Simulation summary

VCrMo2N4 (P-3m1), (11-20) surface, 4.2 Å film; revPBE (remark: doubtful); average DOS within approximately ±0.2 eV of the Fermi level: 0.613 states/eV per atom
β-NiAl, (110) surface plane, 12.3 Å film; PBE; average DOS within approximately ±0.2 eV of the Fermi level: 0.466 states/eV per atom
MgHg₂ (I4/mmm, #139); PBEsol; average DOS within approximately ±0.2 eV of the Fermi level: 0.281 states/eV per atom; average band velocity magnitude at EF: 10.28 10⁵ m/s
NiAs-type CrTe (P63/mmc), (10-10) surface, 10.7 Å film; PBE; average DOS within approximately ±0.2 eV of the Fermi level: 0.442 states/eV per atom; spin polarization near the Fermi level: 66.00 %; maximum spin magnetic moment on a single atom: 3.731 Bohr magnetons
Ca₂P (R3̄m, #166); PBEsol; average DOS within approximately ±0.2 eV of the Fermi level: 0.623 states/eV per atom; average band velocity magnitude at EF: 2.891 10⁵ m/s
rock-salt ScP (Fm3̄m, #225); PBE; average DOS within approximately ±0.2 eV of the Fermi level: 0.127 states/eV per atom
AuGa (Pnma, #62), (001) surface plane, 16.1 Å film; optB88-vdW (remark: doubtful); average DOS within approximately ±0.2 eV of the Fermi level: 0.354 states/eV per atom
MoReSe4 (Cm), sheet, 2 layers; PBE; average DOS within approximately ±0.2 eV of the Fermi level: 0.423 states/eV per atom
TiTa2Si6 (C222); PBE; average DOS within approximately ±0.2 eV of the Fermi level: 0.236 states/eV per atom
collapsed tetragonal CaFe₂As₂; optB88-vdW; average DOS within approximately ±0.2 eV of the Fermi level: 0.485 states/eV per atom
NiAs-type VP; PBEsol; average DOS within approximately ±0.2 eV of the Fermi level: 0.606 states/eV per atom; average band velocity magnitude at EF: 2.579 10⁵ m/s
Ru, film with its surfaces parallel to the (101̄0) planes, about 12 Å thick, with Fe for the outermost Ru; AM05; average DOS within approximately ±0.2 eV of the Fermi level: 1.165 states/eV per atom; spin polarization near the Fermi level: -13.44 %; maximum spin magnetic moment on a single atom: 2.712 Bohr magnetons
PtCoOSe (R3m, #160), (112̄0) surface plane, 9.2 Å film; PBEsol; average DOS within approximately ±0.2 eV of the Fermi level: 0.844 states/eV per atom
FePtNi₂ (Pmmm, #47), (110) surface plane, 6.3 Å film; PBEsol; average DOS within approximately ±0.2 eV of the Fermi level: 1.010 states/eV per atom; spin polarization near the Fermi level: -73.81 %; maximum spin magnetic moment on a single atom: 2.964 Bohr magnetons
HfN (P6₃/mmc, #194), (101̄0) surface plane, 5.4 Å film; LDA; average DOS within approximately ±0.2 eV of the Fermi level: 0.308 states/eV per atom
dhcp Cu, (0001) surface plane, 6.2 Å film; PBE (remark: doubtful); average DOS within approximately ±0.2 eV of the Fermi level: 0.352 states/eV per atom
TaW₃ (Cmmm, #65); vdW-DF-C09; average DOS within approximately ±0.2 eV of the Fermi level: 0.370 states/eV per atom; average band velocity magnitude at EF: 7.613 10⁵ m/s
WC-type CrC, (112̄0) surface plane, 8.0 Å film; optB88-vdW (remark: doubtful); average DOS within approximately ±0.2 eV of the Fermi level: 0.650 states/eV per atom
V₂B₃ (Cmcm, #63); PBE; average DOS within approximately ±0.2 eV of the Fermi level: 0.404 states/eV per atom
LaGa₂ (Imma, #74), (001) surface plane, 4.2 Å film; r2SCAN; average DOS within approximately ±0.2 eV of the Fermi level: 0.955 states/eV per atom
NbW (Cmme), (010) surface, 9.1 Å film; LDA; average DOS within approximately ±0.2 eV of the Fermi level: 0.944 states/eV per atom
pyrite-type CuSe₂, (110) surface plane, 8.7 Å film; PBE; average DOS within approximately ±0.2 eV of the Fermi level: 0.520 states/eV per atom
LuNi₂B₂C (I4/mmm, #139), (100) surface plane, 3.4 Å film; r2SCAN; average DOS within approximately ±0.2 eV of the Fermi level: 0.481 states/eV per atom
rammelsbergite (NiAs₂) (Pnnm, #58), (001) surface plane, 8.8 Å film; LDA; average DOS within approximately ±0.2 eV of the Fermi level: 0.496 states/eV per atom